First-principles data

## bixbyite In2O3 (Ia-3), N on O's site next to interstitial H
r²SCAN results
remark: N_O–H_i(+4) may not be converged
transition level above valence band (+4/+3): 0.16 eV